Computed values

According to r2SCAN, beryllium tungsten nitride (BeWN2) (R3m) has a largest principal effective mass of holes of 0.94 m_e, a splitting between the top two valence bands at the VBM of 3.00 eV, a minimum interband spacing to the next-higher band over near-edge electron states of 0.59 eV and a closest approach in energy of the top valence band to the next lower band around the VBM of 3.00 eV.
At the r2SCAN level, ruthenium molybdenum selenide (RuMo2Se4) (P-1) shows a largest principal effective mass of holes of 3.38 m_e, a splitting between the top two valence bands at the VBM of 0.16 eV, a minimum interband spacing to the next-higher band over near-edge electron states of 0.42 eV, a closest approach in energy of the top valence band to the next lower band around the VBM of 0.10 eV and a larger of the average electron and hole effective masses of 1.01 m_e.
At the r²SCAN+rVV10 level, paraelectric antimony sulfide iodide (Pnma) shows a largest principal effective mass of holes of 1.61 m_e, a splitting between the top two valence bands at the VBM of 0.00 eV, a minimum interband spacing to the next-higher band over near-edge electron states of 0.00 eV, a closest approach in energy of the top valence band to the next lower band around the VBM of 0.00 eV and a larger of the average electron and hole effective masses of 0.99 m_e.
At the r²SCAN+rVV10 level, Bi2O2(TeO3) (Aem2) shows a largest principal effective mass of holes of 4.11 m_e, a splitting between the top two valence bands at the VBM of 0.31 eV, a minimum interband spacing to the next-higher band over near-edge electron states of 0.95 eV, a closest approach in energy of the top valence band to the next lower band around the VBM of 0.22 eV, an abs(E_c↑ − E_c↓) of 0.00 eV and a depth of the highest opposite-spin valence state below the valence band maximum of 0.00 eV.
According to r2SCAN, MgGeN2 (magnesium germanium nitride) (Pmc21) has a largest principal effective mass of holes of 21.97 m_e, a splitting between the top two valence bands at the VBM of 0.07 eV, a minimum interband spacing to the next-higher band over near-edge electron states of 1.80 eV and a closest approach in energy of the top valence band to the next lower band around the VBM of 0.00 eV.
According to r2SCAN, samarium manganese antimonide (SmMn3Sb3) (Cmcm) has a largest principal effective mass of holes of 6.47 m_e, a splitting between the top two valence bands at the VBM of 0.02 eV, a minimum interband spacing to the next-higher band over near-edge electron states of 0.00 eV, a closest approach in energy of the top valence band to the next lower band around the VBM of 0.00 eV, an abs(E_c↑ − E_c↓) of 0.00 eV and a depth of the highest opposite-spin valence state below the valence band maximum of 0.00 eV.
According to r²SCAN+D4, gold aluminum telluride (AuAlTe2) (Ibam) has a largest principal effective mass of holes of 1.73 m_e, a density of states effective mass of holes m_dh of 0.56 m_e, a splitting between the top two valence bands at the VBM of 1.22 eV and a closest approach in energy of the top valence band to the next lower band around the VBM of 1.07 eV.
At the r²SCAN+rVV10 level, LaPS (P21/m) shows a largest principal effective mass of holes of 3.56 m_e, a splitting between the top two valence bands at the VBM of 0.85 eV, a minimum interband spacing to the next-higher band over near-edge electron states of 0.95 eV, a closest approach in energy of the top valence band to the next lower band around the VBM of 0.69 eV and a larger of the average electron and hole effective masses of 2.49 m_e.
At the r2SCAN level, CrISe (P42/mmc) shows a largest principal effective mass of holes of 6.12 m_e, a splitting between the top two valence bands at the VBM of 0.21 eV, a minimum interband spacing to the next-higher band over near-edge electron states of 0.04 eV and a closest approach in energy of the top valence band to the next lower band around the VBM of 0.04 eV.
At the r2SCAN level, BaS (barium sulphide) (P63/mmc) shows a largest principal effective mass of holes of 1.77 m_e, a splitting between the top two valence bands at the VBM of 0.78 eV, a minimum interband spacing to the next-higher band over near-edge electron states of 1.89 eV and a closest approach in energy of the top valence band to the next lower band around the VBM of 0.69 eV.
According to r2SCAN, 3R-zirconium(II) chloride (R3m) (remark: or more) has a largest principal effective mass of holes of 50 m_e.
At the r²SCAN+rVV10 level, orthorhombic distrontium silicide (Pnma) shows a largest principal effective mass of holes of 2.60 m_e, a splitting between the top two valence bands at the VBM of 0.02 eV, a minimum interband spacing to the next-higher band over near-edge electron states of 0.70 eV, a closest approach in energy of the top valence band to the next lower band around the VBM of 0.00 eV, a larger of the average electron and hole effective masses of 0.70 m_e and an electron vs. hole anisotropy contrast of 3.7.
According to r²SCAN+rVV10, manganese tin sulfide (Mn2SnS4) (Cmmm) has a largest principal effective mass of holes of 1.27 m_e, a splitting between the top two valence bands at the VBM of 0.18 eV, a minimum interband spacing to the next-higher band over near-edge electron states of 1.73 eV and a closest approach in energy of the top valence band to the next lower band around the VBM of 0.08 eV.
At the a calculation of effective masses (r²SCAN on HSE06's structure, without spin-orbit coupling) level, CaZn4Se4S (Imm2) (remark: or more) shows a largest principal effective mass of holes of 50 m_e.
According to r2SCAN, barium hafnium tin oxide (Ba8HfSn7O24) (Pm-3m) has a largest principal effective mass of holes of 2.02 m_e, a splitting between the top two valence bands at the VBM of 0.00 eV, a minimum interband spacing to the next-higher band over near-edge electron states of 2.73 eV, a closest approach in energy of the top valence band to the next lower band around the VBM of 0.00 eV, an abs(E_c↑ − E_c↓) of 0.00 eV and a depth of the highest opposite-spin valence state below the valence band maximum of 0.00 eV.
At the r2SCAN level, yttrium gold sulfide (YAuS2) (P-421m) shows a largest principal effective mass of holes of 0.96 m_e, a splitting between the top two valence bands at the VBM of 0.35 eV, a minimum interband spacing to the next-higher band over near-edge electron states of 1.16 eV and a closest approach in energy of the top valence band to the next lower band around the VBM of 0.00 eV.
According to r2SCAN, TlSbS2 (R-3m) has a largest principal effective mass of holes of 0.338 m_e, a splitting between the top two valence bands at the VBM of 2.13 eV and a maximum electron or hole effective mass over all directions of 0.34 m_e.
At the r2SCAN level, HMgP (Ama2) shows a largest principal effective mass of holes of 1.43 m_e, a splitting between the top two valence bands at the VBM of 0.72 eV, a minimum interband spacing to the next-higher band over near-edge electron states of 0.05 eV and a closest approach in energy of the top valence band to the next lower band around the VBM of 0.62 eV.
According to r²SCAN+rVV10, thallium samarium selenide (TlSmSe2) (R-3m) has a largest principal effective mass of holes of 0.40 m_e, a density of states effective mass of holes m_dh of 0.30 m_e, a splitting between the top two valence bands at the VBM of 1.11 eV and a closest approach in energy of the top valence band to the next lower band around the VBM of 1.02 eV.
According to r²SCAN+D3, SbCl3 (butter of antimony) (Pnma) has a largest principal effective mass of holes of 2.914 m_e, a splitting between the top two valence bands at the VBM of 0.02 eV, a ⟨m*⟩(heavier carrier)/⟨m*⟩(lighter carrier) of 1.96 and a larger of the average electron and hole effective masses of 2.49 m_e.
According to r²SCAN+rVV10, Cs2AgSbBr6 double perovskite (Fm-3m) has a largest principal effective mass of holes of 0.36 m_e, a splitting between the top two valence bands at the VBM of 1.18 eV, a minimum interband spacing to the next-higher band over near-edge electron states of 2.17 eV, a closest approach in energy of the top valence band to the next lower band around the VBM of 1.08 eV, a maximum electron or hole effective mass over all directions of 0.36 m_e and a larger of the electron and hole density-of-states effective masses of 1.01 m_e.
According to r2SCAN, 3R-copper(I) gallium oxide has a largest principal effective mass of holes of 4.29 m_e, a splitting between the top two valence bands at the VBM of 1.00 eV, a minimum interband spacing to the next-higher band over near-edge electron states of 4.00 eV and a closest approach in energy of the top valence band to the next lower band around the VBM of 0.71 eV.
According to r²SCAN+rVV10, lithium copper chloride (Li3CuCl4) (Pm-3m) has a largest principal effective mass of holes of 1.04 m_e, a splitting between the top two valence bands at the VBM of 0.00 eV, a minimum interband spacing to the next-higher band over near-edge electron states of 2.93 eV, a closest approach in energy of the top valence band to the next lower band around the VBM of 0.00 eV, an abs(E_c↑ − E_c↓) of 0.00 eV and a depth of the highest opposite-spin valence state below the valence band maximum of 0.00 eV.
According to r2SCAN, LiI3 (P42/m) has a largest principal effective mass of holes of 2.41 m_e, a density of states effective mass of holes m_dh of 1.80 m_e, a splitting between the top two valence bands at the VBM of 0.61 eV, a closest approach in energy of the top valence band to the next lower band around the VBM of 0.33 eV and a limited conduction-band density-of-states mass of 2.98 m_e.
According to r²SCAN+rVV10, RbMnBi (P4/nmm) has a largest principal effective mass of holes of 21 m_e, a splitting between the top two valence bands at the VBM of 0.00 eV, a minimum interband spacing to the next-higher band over near-edge electron states of 0.52 eV and a closest approach in energy of the top valence band to the next lower band around the VBM of 0.00 eV.
According to r²SCAN+rVV10, Ba3Pb5S8 (R3m) has a largest principal effective mass of holes of 0.28 m_e, a splitting between the top two valence bands at the VBM of 1.28 eV, a minimum interband spacing to the next-higher band over near-edge electron states of 0.13 eV, a closest approach in energy of the top valence band to the next lower band around the VBM of 1.01 eV, an abs(E_c↑ − E_c↓) of 0.00 eV and a depth of the highest opposite-spin valence state below the valence band maximum of 0.00 eV.
At the r²SCAN+rVV10 level, CaCd2Sb2 (P-3m1) shows a largest principal effective mass of holes of 0.47 m_e, a splitting between the top two valence bands at the VBM of 0.00 eV, a minimum interband spacing to the next-higher band over near-edge electron states of 0.60 eV, a closest approach in energy of the top valence band to the next lower band around the VBM of 0.00 eV, a larger of the average electron and hole effective masses of 0.29 m_e and an electron vs. hole anisotropy contrast of 5.2.
At the r²SCAN+rVV10 level, Ag3SI (R3) shows a largest principal effective mass of holes of 1.27 m_e, a splitting between the top two valence bands at the VBM of 0.71 eV, a minimum interband spacing to the next-higher band over near-edge electron states of 1.65 eV, a closest approach in energy of the top valence band to the next lower band around the VBM of 0.42 eV and a larger of the average electron and hole effective masses of 1.27 m_e.
At the r2SCAN level, magnesium zinc tin oxide (MgZnSn2O6) (R3) shows a largest principal effective mass of holes of 3.29 m_e, a splitting between the top two valence bands at the VBM of 0.22 eV, a minimum interband spacing to the next-higher band over near-edge electron states of 4.10 eV, a closest approach in energy of the top valence band to the next lower band around the VBM of 0.06 eV, an abs(E_c↑ − E_c↓) of 0.00 eV and a depth of the highest opposite-spin valence state below the valence band maximum of 0.00 eV.
According to r²SCAN+rVV10, thallium yttrium selenide (TlYSe2) (P63/mmc) has a largest principal effective mass of holes of 0.46 m_e, a splitting between the top two valence bands at the VBM of 0.98 eV, a minimum interband spacing to the next-higher band over near-edge electron states of 0.08 eV, a closest approach in energy of the top valence band to the next lower band around the VBM of 0.85 eV, an abs(E_c↑ − E_c↓) of 0.00 eV and a depth of the highest opposite-spin valence state below the valence band maximum of 0.00 eV.
According to r2SCAN, Zn2P2S6 (zinc hexathiohypodiphosphate) (C2/m) has a largest principal effective mass of holes of 12.14 m_e, a splitting between the top two valence bands at the VBM of 0.78 eV, a smallest direct gap between the first and second conduction bands near the band edge of 1.22 eV and a closest approach in energy of the top valence band to the next lower band around the VBM of 0.44 eV.
According to r²SCAN+rVV10, the Zr-Rh-Ir-Bi compound Zr2RhIrBi2 (I-42d) has a largest principal effective mass of holes of 0.56 m_e, a splitting between the top two valence bands at the VBM of 0.00 eV, a minimum interband spacing to the next-higher band over near-edge electron states of 0.14 eV and a closest approach in energy of the top valence band to the next lower band around the VBM of 0.00 eV.